Computed values

Compound; Symmetry; System; Theory; Remark; Result
ordered In0.5Ga0.5P0.5Sb0.5; P3m1; -; DFT-PBEsol; -; density of states within about 0.4 eV of the Fermi energy 0.184 states/eV per atom
AuCu3-type Pd3Sc; -; neutral vacancy on the palladium sublattice, cell size N_atoms = 32; DFT-PBEsol; doubtful; density of states within about 0.4 eV of the Fermi energy 0.511 states/eV per atom
WTiCP; P-6m2; -; DFT-PBE; -; density of states within about 0.4 eV of the Fermi energy 0.378 states/eV per atom
alpha-Ta; -; -; DFT (LDA); -; density of states within about 0.4 eV of the Fermi energy 1.228 states/eV per atom
tetragonal LaC2; -; nitrogen incorporated on the carbon sublattice, 1 out of 16; AM05; -; density of states within about 0.4 eV of the Fermi energy 0.339 states/eV per atom
NbW2S4Se2; Cm; chlorine incorporated on the sulfur sublattice (site 3 of 4), Cl doping level: 12.5%; DFT (LDA); -; density of states within about 0.4 eV of the Fermi energy 0.186 states/eV per atom
FeSc2O3S; P-6m2; antimony incorporated on the sulfur sublattice, 1 out of 4; DFT-PBEsol; -; "density of states within about 0.4 eV of the Fermi energy 0.312 states/eV per atom; spin polarization ratio near the Fermi energy -49.96 %; net spin magnetic moment per cell 15.05 μ_B; maximum atom-resolved spin moment 3.475 μ_B"
Mo3VTe2S6; Pm; -; r²SCAN+D3(BJ); -; "density of states within about 0.4 eV of the Fermi energy 0.343 states/eV per atom; E_mix (ref. VMo3Te8 and VMo3S8, both Pm) -40.85 meV atom⁻¹"
Nb2TaP3; P-6m2; neutral vacancy on the phosphorus sublattice (next to 6 Nb), cell size N_atoms = 24; LAK; -; density of states within about 0.4 eV of the Fermi energy 0.315 states/eV per atom
Be3La2As2P2; Amm2; -; DFT-PBEsol; -; density of states within about 0.4 eV of the Fermi energy 0.220 states/eV per atom
ReMoW2Se8; Pmm2; -; GFN1-xTB (tight binding); doubtful: it relaxed to a cell whose proportions differ from the given one's by over 8%; density of states within about 0.4 eV of the Fermi energy 0.246 states/eV per atom
Pd3Pt5; P2/m; indium incorporated on the palladium sublattice (next to 6 Pd and 6 Pt), In doping level: 16.7%; DFT-PBE; doubtful; density of states within about 0.4 eV of the Fermi energy 1.217 states/eV per atom
CoNiSi4; R-3m; neutral Co-on-Si antisite (4-fold site), 24-atom cell; DFT-PBEsol; -; "density of states within about 0.4 eV of the Fermi energy 0.388 states/eV per atom; spin polarization ratio near the Fermi energy -11.35 %; net spin magnetic moment per cell 1.808 μ_B; maximum atom-resolved spin moment 1.236 μ_B"
ordered Hf0.4Zr0.2Ti0.4N; R3m; tantalum incorporated on the zirconium sublattice, 1 out of 4; DFT-r2SCAN; -; density of states within about 0.4 eV of the Fermi energy 0.327 states/eV per atom
VFeCoGe; F-43m; -; WC; -; "density of states within about 0.4 eV of the Fermi energy 0.723 states/eV per atom; maximum atom-resolved spin moment 1.022 μ_B"
Y2BiO2; I4/mmm; neutral O vacancy, 25-atom cell; r²SCAN+D3(BJ)-ATM; -; density of states within about 0.4 eV of the Fermi energy 0.226 states/eV per atom
YSe; I4/mmm; neutral interstitial yttrium, biaxially strained by -2% in the (001) plane, cell of 32 atoms; DFT (LDA); -; density of states within about 0.4 eV of the Fermi energy 0.486 states/eV per atom
Ta3Al5; Pmmm; neutral Al vacancy (site 3 of 4), 32-atom cell; rSCAN; -; density of states within about 0.4 eV of the Fermi energy 0.451 states/eV per atom
Sn5Ge4Si; Cm; Sb substituting for Sn (site 3 of 5), 1 in 15; DFT-r2SCAN; -; density of states within about 0.4 eV of the Fermi energy 0.134 states/eV per atom
hexagonal WC; -; biaxially strained by -3% in the (0001) plane; DFT-PBE; -; density of states within about 0.4 eV of the Fermi energy 0.135 states/eV per atom
SnInAg6; P4/mmm; cadmium incorporated on the indium sublattice, 1 out of 4; DFT-PBEsol; -; density of states within about 0.4 eV of the Fermi energy 0.295 states/eV per atom
NbSSe; -; tantalum incorporated on the niobium sublattice in a sheet, with 14.3% tantalum and +1% equibiaxial strain in the sheet plane; DFT-PBE; doubtful; density of states within about 0.4 eV of the Fermi energy 0.689 states/eV per atom
HfV2TiO8; Pm; -; DFT-PBE; -; "density of states within about 0.4 eV of the Fermi energy 0.185 states/eV per atom; spin polarization ratio near the Fermi energy 86.66 %; maximum atom-resolved spin moment 1.152 μ_B"
HgRu3C; R-3m; -; MS2; doubtful; "density of states within about 0.4 eV of the Fermi energy 0.657 states/eV per atom; spin polarization ratio near the Fermi energy -12.40 %"